Simulation summary

Task: estimate the r2SCAN-D4//ωB97X-D3(BJ) result for the insertion B(CH$_3$)$_3$(g) + SiCl$_2$(g) → CH$_3$B(CH$_3$)SiCl$_2$CH$_3$(g).
Answer: Δ$_r$H(298 K) -148.0 kJ mol⁻¹

Task: estimate the r²SCAN result for Cl on C's site in C (Fd-3m) (net spin 1 μB at charge +2 and 2 μB at charge +1) (remark: the spin is unsure; such energies were too low in their lab check).
Answer: vertical photoluminescence energy for electron capture at charge +2 3.13 eV, optical ionization energy (vertical) for electron detrapping from charge +1 4.13 eV, vertical emission energy for recombination of a valence band hole with the defect in charge state +1 0.23 eV and vertical photoionization energy for hole emission from charge state +2 1.22 eV

Q: What does r2SCAN-D4/SMD//B3LYP-D4 with no outer waters give for the conversion of [TaO(OH)$_4$(H$_2$O)]⁻ by C$_6$H$_6$O$_3$ into [TaO(C$_6$H$_5$O$_3$)(OH)$_3$]⁻ plus 2 H$_2$O in aqueous solution (ligand, in any protonation state: maltolate) (remark: not checked against measurements, and ωB97M-V/SMD's mean absolute error on binding constants is 9.3 log units)?
A: The log_10 K (25 °C) is 8.3.

Task: estimate the transition-state theory on r2SCAN+rVV10 result for the Co monomer at an A step (square microfacet) on Ag(111) (remark: this method missed its lab check on barriers; the prefactor is assumed, and may be tenfold off).
Answer: exchange-mediated step-descent rate per path, 25 °C 3.6e+08 s⁻¹, exchange-mediated step-descent rate per path, 100 °C 2e+09 s⁻¹, exchange-mediated step-descent rate per path, 250 °C 1.5e+10 s⁻¹ and exchange-mediated step-descent rate per path, 400 °C 4.5e+10 s⁻¹

Task: estimate the rev-vdW-DF2//r2SCAN+rVV10 result for the clean hexagonal La$_2$O$_3$(0001) surface after substitution of 5.8 O nm⁻² by 2 F each (in-plane supercell area: 1.20 nm2) (remark: a rebuilt layer, which a real surface needn't reach; the slab may be too thin).
Answer: change in vacuum level on surface modification, aligned to the potential in the slab interior -0.30 eV

Task: estimate the HSE06 at r2SCAN's lattice result for Si$_{\mathrm{Al}}$-Sc$_{\mathrm{Al}}$ in AlN (charge +1, C1 symmetry, atom: the defect's Si, with 4 N as neighbours).
Answer: highest single-atom vibrational wavenumber with all other atoms frozen 578 cm^-1

Task: estimate the PBE0-D3(BJ)//ωB97X-D3(BJ) result for the gas-phase silylation Ni(CH2CHCH2)Cp + SiHCl3 → Ni(SiCl3)Cp + CH3CHCH2 (remark: not checked against measurements).
Answer: 298 K activation enthalpy for the triplet channel measured from the separated-reactant asymptote 66.1 kJ mol⁻¹

Q: What does r2SCAN+rVV10//rev-vdW-DF2 give for Ir(acac)(CO)2 adsorbed on Ir(211) precovered with 7.7 NH per nm² (1.82 nm² cell, acac: acetylacetonate) (remark: the same calculation in rev-vdW-DF2 missed its lab check on clean surfaces; it may split as it lands)?
A: The energy of adsorption (negative = exothermic) is -2.88 eV and the adsorption energy relative to that on the clean surface (positive = destabilized) is 2.22 eV.

Q: What does LAK on r2SCAN geometries give for an O atom (bonded to 2 In and 2 Zn at 1.97 to 2.27 Å) in a-In-Zn-O (cation ratio In:Zn = 1:1) (quenched sample no. 6, free of defects) (remark: such values missed their lab check; a learned potential made the glass)?
A: The electric quadrupole coupling constant C_Q of the O-17 nucleus is 3.56 MHz.

Q: What does r2SCAN+rVV10 give for the reaction Ti(NMe2)4 → Ti(NMe2)3* + NMe2* (dissociative adsorption) on bare Ta(110) facet (1.23 nm² simulation cell)?
A: The ZPE(TS) − ZPE(adsorbed state) is 0.00 eV, the zero-point correction to E$_{TS}$, with the separated reactants as the zero of energy is -0.06 eV, the zero-point correction to E$_{ads}$ before reaction is -0.07 eV and the ZPE(product) − ZPE(separated reactants) is -0.05 eV.

Task: estimate the CCSD(T)//ωB97X-D3(BJ) result for the gas-phase dissociative electron attachment e⁻ + Si(nBu)F3 → SiF3⁻ + nBu (remark: not checked against measurements).
Answer: reaction threshold energy from thermochemistry at 0 K 1.86 eV

Task: estimate the ωB97M-V//ωB97X-D3(BJ) result for the process e⁻ + BCl$_2$(NC$_4$H$_8$) → BCl$_2$ + NC$_4$H$_8$⁻ (dissociative attachment, gas phase) (ligand: pyrrolidino) (remark: not checked against measurements).
Answer: reaction threshold energy from thermochemistry at 0 K 4.97 eV

Task: estimate the r²SCAN result for an H atom (neighbours Ga at 1.62 Å (which has 3 O), Ga at 1.92 Å (4 O); nearest O at 2.61 and 2.64 Å) at an O vacancy holding two H (charge +2; as one H on metal and a hydroxyl; the missing O was bonded to 3 Ga; nearest metals Ga at 1.7 Å, Ga at 2.1 Å, Ga at 2.9 Å, Ga at 3.3 Å and Ga at 3.4 Å) in amorphous Ga2O3 (remark: such values missed their lab check, which had only other elements; a learned potential made the glass).
Answer: nuclear quadrupole coupling constant C_Q of ²H 0.067 MHz and electric field gradient asymmetry parameter 0.34

Task: estimate the r²SCAN result for an O atom (bonded to 1 In and 2 Ga; to 3 Ga without the defect; 2.73 Å from the defect) at an O vacancy holding one H (charge +1; as H on metal; the missing O was bonded to 1 In and 2 Ga; nearest metals Ga at 1.8 Å, In at 2.3 Å, Ga at 3.0 Å, Ga at 3.6 Å and Ga at 3.7 Å) in a-In-Ga-O (cation ratio In:Ga = 1:5) (remark: not checked against measurements; a learned potential made the glass; includes a lasting rearrangement of the glass; without the cell's charged background, about 0.2 eV higher per unit of positive charge; with the core hole its sign may differ).
Answer: initial-state oxygen 1s core-electron binding energy minus its mean value in the film without defects 0.27 eV and O 1s binding energy shift in the initial-state approximation, relative to the same atom without the defect -0.13 eV

Q: What does PBE0-D3(BJ)//ωB97X-D3(BJ) give for the gas-phase dissociative ionization NbF$_5$(py) + e⁻ → NbF$_5$⁺ + C5H5N + 2 e⁻ (py: pyridine) (remark: not checked against measurements)?
A: The reaction threshold energy from thermochemistry at 0 K is 14.39 eV.

Q: What does ωB97M-V/SMD//B3LYP-D4 with 12 explicit outer waters give for the reaction [Ge(H$_2$O)$_4$]²⁺ + C$_6$H$_5$O$_7$³⁻ ⇌ [Ge(C$_6$H$_5$O$_7$)]⁻ + 4 H$_2$O in aqueous solution (ligand, in any protonation state: citrate) (remark: this method missed its lab check; the method's mean absolute error on like measurements is 2.5 log units)?
A: The log10 of the stability constant at 25 °C is 18.2 and the standard molar Gibbs energy of reaction at 25 °C is -104.1 kJ mol⁻¹.

Task: estimate the PBE0-D3(BJ)//ωB97X-D3(BJ) result for the gas-phase dissociative electron attachment e⁻ + ZrH(iPr)3 → Zr(iPr)3⁻ (rearranged) + H (remark: not checked against measurements).
Answer: reaction threshold energy from thermochemistry at 0 K 2.83 eV

Q: What does DD-r2SCAN give for V$_{\mathrm{Ga}}$-Si$_{\mathrm{Ga}}$ in GaN (total magnetization (μB): 1 for q = -1, 0 for q = -2)?
A: The (-2/-1) double acceptor level above the valence band is 2.17 eV and the (-2/-1) double acceptor level below the conduction band is 1.52 eV.

Q: What does TASK on r2SCAN+rVV10 geometries give for a ferroelectric Pca2_1 Hf$_{0.5}$Zr$_{0.5}$O$_2$(001) film sandwiched between N-terminated TiN(111) electrodes under short-circuit conditions (8 cation layers, ordered alloy, rock-salt TiN strained to match the film, abrupt interfaces, single domain, polarization referenced to cubic fluorite) (remark: the same calculation in r2SCAN+rVV10 missed its lab check; an electrode reconstructed; includes any change in the interface's bonding)?
A: The change in electron barrier height on polarisation reversal (pointing away from the electrode minus towards it) is -1.59 eV.

Q: What does r2SCAN+rVV10 on rescaled rev-vdW-DF2 geometries give for outward F diffusion at the Si-terminated (112) surface of tetragonal WSi$_2$ (weakest-bound of 4 F adatoms per supercell (4.8 atoms/nm²), from its preferred site 2.15 to 4.3 Å below the surface to its preferred subsurface site in the top 2.15 Å, others still adsorbed) (remark: not checked against measurements; metastable, as a structure with a displaced host atom lies lower)?
A: The energy barrier for the entire pathway, neglecting zero-point vibrational energy is 1.00 eV.

Q: What does PBEsol give for Hf$_{0.5}$Zr$_{0.5}$O$_2$ + 6.25 at.% La + 3.12 at.% W (cation basis), orthorhombic Pbca, antipolar (cell and ions relaxed to zero stress, single Zr$_{15}$Hf$_{14}$La$_2$WO$_{64}$ SQS cell) (remark: not checked against measurements)?
A: The shortest pseudocubic lattice parameter is 5.047 Å, the length of the middle pseudocubic axis is 5.096 Å and the long-axis lattice parameter of the pseudocubic cell is 5.254 Å.

Task: estimate the rev-vdW-DF2 result for an ordered monolayer of the thiol C18H38S (R-SH → RS* + ½ H2, R = octadecyl) on bare (0001)-oriented rhenium surface (areal density 5.08 nm⁻², 1-molecule supercell) (remark: this kind of calculation missed its lab check; such changes were mostly too negative).
Answer: WF shift vs. uncoated substrate -1.79 eV

Q: What does BEEF-vdW on rev-vdW-DF2 geometries give for an ordered monolayer of the thiol C18H38S (R-SH → RS* + ½ H2, R = octadecyl) on bare Ru(0001) (5.29 molecules per nm², 1 per cell) (remark: not checked against measurements)?
A: The monolayer formation energy per molecule from the uncoated substrate and the vapor (negative values favorable) is -3.09 eV and the work function of the bare surface is 5.23 eV.

Task: estimate the rev-vdW-DF2 result for an ordered monolayer of the carboxylic acid C12H24O3 (R-COOH → RCOO* + ½ H2, R = 11-hydroxyundecyl) on bare Pt(111) (3.75 molecules per nm², 1 per cell).
Answer: number of gauche defects in the tails 0 per cell, ⟨N$_{bonds}$⟩ (molecule–surface) 2 per molecule and average O–Pt bond length (molecule–surface) 2.12 Å

Q: What does PBEsol ΔSCF on r2SCAN+rVV10 geometries give for a Hf atom (in a molecule with no bond to the surface; bonded to 4 N) of intact adsorbed Hf(NEtMe)4 on β-Si$_3$N$_4$(0001) termination carrying 6.0 NH$_2$ + 6.0 NH per nm² (coverage = 0.67/nm2) (remark: its lab check passed, but had no case like this; its calibration, in a metal, may not carry over; less sure for a transition metal in a compound)?
A: The Hf 4f7/2 binding energy (referenced to the vacuum level of the adsorbate-free surface, calibrated to one measured line) is 19.36 eV.

Q: What does r2SCAN+rVV10 give for the band of the twist of NH2 bonded to two Hf (mixed with the wag of NH2 bonded to two Hf; one mode per cell) at the reacting site after the step N-H* + HfCl4 → N-HfCl3* + HCl on aminated monoclinic HfO2(001), with 3.8 bridging NH2 and 3.8 bridging OH per nm² (1.1 nm² cell) (remark: the product may have lower forms)?
A: The fraction of the band's vibrational character from the assigned motion is 71 %.

Task: estimate the r2SCAN+rVV10 result for Si/Sn co-substituted Pca2₁ HfO$_2$ (Si on 6.25% of cation sites, Sn on 6.25% of cation sites) (stress-free, one Hf$_{28}$Si$_2$Sn$_2$O$_{64}$ SQS, monodomain, 1 = long axis, 3 = polarization direction with fluorite as the nonpolar reference) (remark: not checked against measurements; the polar phase is strongly distorted).
Answer: thin-film piezoelectric coefficient d33,f along c, substrate-clamped -8.14 pm/V

Task: estimate the r²SCAN result for an isolated Co atom dissolved in a-SiO$_2$ (OH:Si = 1:6) (charge state q = 0, arithmetic mean over cells) (remark: the glass is a bond-switching model).
Answer: Bader atomic charge of Co at the migration starting point 1.26 e, net spin moment at the initial site of the migration path 3 μB, distance from Co to its nearest atom at the start of migration 1.74 Å and E$_{strain}$ of the glass (initial state of migration) 6.77 eV

Task: estimate the G0W0@r2SCAN + r2SCAN relaxation energies result for Nb$_{\mathrm{Li}}$ in ferroelectric LiTaO$_3$ (remark: less sure for a partly filled d or f shell; a charge may not be stable; the host's gap is unsure; not converged with the cell's size; not checked against measurements).
Answer: (+2/+3) triple donor level above the valence band 4.29 eV, (+1/+2) double donor level above the valence band 4.54 eV and (-2/-1) double acceptor level above the valence band 4.89 eV

Q: What does harmonic transition-state theory on RPBE//rev-vdW-DF2 give for the ZrF* → Zr* + F* elementary step on the (110) facet of ZrAl$_3$ in the D0₂₃ structure (Al termination)?
A: The 200 °C forward rate constant, log10(k/s⁻¹) is -3.9, the 300 °C forward rate constant, log10(k/s⁻¹) is -1.1, the 400 °C forward rate constant, log10(k/s⁻¹) is 0.9 and the log10 of the reverse rate constant in s⁻¹ at 300 °C, per site at unit coverages is 7.1.

Task: estimate the rev-vdW-DF2 result for Nb_4 on unpassivated Ge(100) p(2×2) (buckled-dimer reconstruction) (most stable cluster geometry obtained, surface reaction not included) (remark: the same calculation in r2SCAN+rVV10 missed its lab check; an atom lies within the surface; the flat form isn't level).
Answer: per-atom energy with the bulk metal as zero 0.79 eV

Q: What does r2SCAN+rVV10 give for one H2O molecule in a-La$_2$Si$_2$O$_7$ (most stable site in a single supercell, center 1.77 Å from the nearest unperturbed host atom, shortest guest–host distance d(H–O) = 1.46 Å, static) (remark: a learned potential made the glass; bonds of the glass change; for the intact gas, which may also react with the glass; the energy may include a settling of the glass; a lower site may be missing)?
A: The total Bader charge of the molecule is -0.05 e, the maximum bond length in the molecule is 1.031 Å, the maximum displacement d$_{max}$ of any glass atom is 1.05 Å and the strain energy of the glass network is 0.75 eV.